Calculated properties

compound, symmetry, case, experiment, functional, remark, result
(110) NiCuSe2S2 surface, #10, 5.8 Å thin film, -, DFT (PBEsol), -, density of states within about 0.2 eV of the Fermi level 0.604 states/eV per atom
CaCo2As2, I4/mmm, "(100) surface, 4.0 Å film", -, DFT (PBE), -, density of states within about 0.2 eV of the Fermi level 0.791 states/eV per atom; largest spin moment on one atom 0.008 μB
(100) VNbO4 surface, #113, 7.0 Å thin film, -, DFT (PBEsol), -, net magnetic moment 0.22 μB per atom
ScInSi2O7, #5, -, -, DFT (PBEsol), -, volume 11.8 Å³ per atom
In3Ga2P3As2, #8, -, -, DFT (PBE), -, bulk modulus 60 GPa
(001) rock-salt potassium fluoride surface, -, 21.2 Å thin film, bulk KF (Fm-3m): band gap = 10.9 eV, HSE06@PBE, -, calculated smallest direct gap 7.179 eV
(110) zinc-blende hafnium monocarbide surface, #216, 3.6 Å thin film, -, hybrid DFT (HSE06), -, ionization potential 4.18 eV
La4HfZr3O14, #166, -, -, MACE-MPA-0 (machine-learned potential), -, shear modulus (Hill average) 82.87 GPa; Young's modulus (Hill average) 213.1 GPa; highest zone-centre vibration of the computed cell 712.3 cm⁻¹; energy of mixing from La2Zr2O7 and La2Hf2O7 in the Fd-3m structure -0.584 meV/atom; Poisson's ratio (Hill average) 0.286; longitudinal speed of sound in a polycrystal 6.581 km/s
LiAuSn2, #164, -, -, PET-OMat-S (machine-learned potential), -, elastic constant C11 48.82 GPa; elastic constant C12 41.39 GPa; elastic constant C13 10.70 GPa; elastic constant C33 40.77 GPa; elastic constant C44 12.11 GPa
LaAlSe3, R3c, -, -, DFT (PBE), -, hole mass (harmonic mean over directions) 0.927 m_e
(001) monoclinic magnesium tungsten oxide surface, -, 7.4 Å thin film, -, DFT (PBEsol), -, surface energy 1.32 J/m²
zinc-blende AlP, F-43m, "(110) surface, 11.7 Å film", -, DFT (r2SCAN), -, electron affinity 4.39 eV
ScSnGeSbSe2S3, P3m1, -, -, rVV10, -, calculated band gap 0.61 eV
Ga2AlInO6, R3, "Zn substituting for Ga (site 1 of 2), 1 in 8", -, DFT (PBE), -, lattice constant a 5.155 Å; lattice constant c 13.68 Å; mean distance from the doped site to its 6 nearest neighbours 2.121 Å; change in volume per atom 0.715 %
(110) L10 CoPt surface, -, 11.4 Å thin film, -, DFT (PBEsol), -, work function 5.20 eV
GaAs, P3m1, "Fe substituting for Ga, 1 in 18", "undoped GaAs (zincblende, F-43m): band gap = 1.42 eV (298 K)", PBEsol0, "doubtful: the step to a band edge, which was taken from another method's bands, may not hold here", calculated widest gap near the Fermi level 1.161 eV; calculated gap between filled and empty levels 1.161 eV